DFT results

formula & space group & case & theory & remark & result \\
\hline
bixbyite In2O3 & Ia-3 & vacancy of In next to interstitial H, charge -1, spin 1/2, on the In site with 6 O at a mean 2.19 Å, about C1 symmetry, nucleus: In with 6 O at 2.06 to 2.29 Å, 2.29 Å from the atom with the most spin & r2SCAN on HSE06 geometries & this charge is never the stable one; the sign means little, as η is near 1 & C$_Q$(¹¹⁵In) 181 MHz \\
IGZO (InGaZnO$_4$) & P2/m & (Ga$_{\mathrm{Zn}}$–V$_{\mathrm{In}}$) defect complex, Ga and Zn ordered in rows, charge -1, spin 1/2, on the In site with 6 O at a mean 2.19 Å, about Cs symmetry, nucleus: In with 6 O at 2.11 to 2.29 Å, 3.97 Å from the atom with the most spin, mean of 2 alike & r2SCAN on HSE06 geometries & - & C$_Q$(¹¹⁵In) -130 MHz; atomic spin population (Voronoi partitioning) 0.000 electrons \\